Simulation summary

PS2Se2Tl [P1] (constrained to the InPS2Se2 lattice) was studied in B1WC, where its calculated VBM–CBM gap equals 2.01 eV. Within MACE-MPA-0 (machine-learned potential), La2LuO3 [P-3m1] is found to have a single-crystal elastic constant C44 of 62.53 GPa, a Poisson's ratio (Voigt–Reuss–Hill average) of 0.298, a longitudinal sound velocity vl (polycrystalline) of 4.834 km/s, a S-wave velocity of the polycrystalline material of 2.591 km/s and a Debye temperature (elastic) of 344.6 K. Within r²SCAN, BaInMgSr [F-43m] is found to have a mean density of states in a window of roughly ±0.2 eV centred on EF of 0.775 states/eV per atom, a Fermi-surface average of vF of 4.100 10⁵ m/s, an orientationally averaged unscreened plasma frequency of 3.800 eV and an orientationally averaged ρλ figure of merit of 17.29 10⁻¹⁶ Ω m². Within PBEsol, Co2NiSi6 [P-3m1] is found to have a ρph(300 K) in the ab plane of 7.677 uOhm cm, a phonon contribution to the c-axis resistivity at 300 K of 9.628 uOhm cm, a λ of 0.272 and an electronic MFP λe (T = 300 K) of 15.94 nm. Within HSE06, MgAuAl4 [C2/m] is found to have a mean density of states in a window of roughly ±0.2 eV centred on EF of 0.284 states/eV per atom. Within PBEsol, Cs3S2Se2Ta [Fmm2] (ε_biax = -1% in the (001) plane) is found to have a strain-induced change in total energy of 0.907 meV per atom and an avg. in-plane stress (+ = tension) of -0.395 GPa. MgZrGa6 [P4/mmm] was studied in PBEsol, where its formation energy equals -0.29 eV/atom. CdHgS4Zn2 [P-42m] (strained +5.4% in shear between [110] and [001]) was studied in Stillinger-Weber (force field), where its lowest q = 0 optical phonon frequency ν_opt (minus sign if imaginary) equals 99.23 1/cm. Al3GaP3Sb [Pmm2] was studied in r²SCAN+D4 (remark: without LO-TO splitting), where its highest-frequency Γ mode without LO–TO splitting equals 448 1/cm. Al6P5Sb [P3m1] was studied in PET-OMat-S (machine-learned potential), where its lowest q = 0 optical phonon frequency ν_opt (minus sign if imaginary) equals 44.56 1/cm, its lattice thermal conductivity at 300 K, averaged over x, y and z equals 26.84 W m⁻¹ K⁻¹, its phonon thermal conductivity perpendicular to the c-axis at 300 K equals 35.51 W m⁻¹ K⁻¹, its κL along the c axis at 300 K equals 9.498 W m⁻¹ K⁻¹ and its mean κ_lat of the monoisotopic crystal at T = 300 K equals 26.95 W m⁻¹ K⁻¹. Within r²SCAN, AgCl6IrRb2 [I4/m] (remark: doubtful) is found to have an electron effective mass m* of 0.48 m0. ZnBr3 [C2] was studied in GAM, where its atomic volume equals 35.4 Å^3/atom. Within HSE06, Al2B2La [P-3m1] is found to have an atomic volume of 16.4 Å^3/atom. CaSe5Ti2 [C2] was studied in r²SCAN, where its average distance from the Se site to its first coordination shell equals 2.540 Å. Within r²SCAN, Zn3STe2 [Cmc21] is found to have a lowest q = 0 optical phonon frequency ν_opt (minus sign if imaginary) of 49.44 1/cm, a lattice thermal conductivity at 300 K, averaged over x, y and z of 10.07 W m⁻¹ K⁻¹ and a mean κ_lat of the monoisotopic crystal at T = 300 K of 10.59 W m⁻¹ K⁻¹. Al2AsSb [P-4m2] (-1.5% uniaxial strain along [110], other dimensions held) was studied in r²SCAN, where its calculated VBM–CBM gap equals 1.02 eV. Within DD-RSH-CAM, AlBaGaSe4 [Ama2] is found to have a calculated minimum direct band gap of 4.268 eV. AlCu2InO4 [C2/m] was studied in PET-OMAD-S (machine-learned potential), where its atomic volume equals 11.8 Å^3/atom. Within PBEsol, C3Mn8N [C2/m] is found to have a B0 of 202 GPa. Si3Sn [P3m1] (+1.5% biaxial strain in (0001), no Poisson relaxation) was studied in mBJ, where its calculated minimum direct band gap equals 0.504 eV. TiBiS2 [P-6m2] was studied in HSE06, where its B0 equals 76 GPa. Within SevenNet-l3i5 (machine-learned potential), Ca4N2ClI [R-3m] (+1.2% biaxial strain in the (11-20) plane) (remark: without LO-TO splitting) is found to have a highest-frequency Γ mode without LO–TO splitting of 398 1/cm. AlAu2Cu [P4/mmm] was studied in LDA (VWN), where its mean density of states in a window of roughly ±0.2 eV centred on EF equals 0.269 states/eV per atom and its Fermi-surface average of vF equals 11.00 10⁵ m/s. Within HSE06, Al4N3Sb [Cm] is found to have an atomic volume of 14.8 Å^3/atom.